[GGA-PBE] Na2RbI3 in P-3m1: volume = 40.1 Å^3/atom
[r²SCAN] Tl5Mg4Sm in P4/m (remark: 4f moments left out): net magnetization = 0.00 μ_B/atom